DFT results

the Y-Zn-Ga compound YZnGa (space group #194) was studied in r2SCAN meta-GGA, where its 4p-projected electron count per Ga site in the occupied bands equals 3.0 and its occupied Ga 4p band center relative to the Fermi level equals -2.18 eV.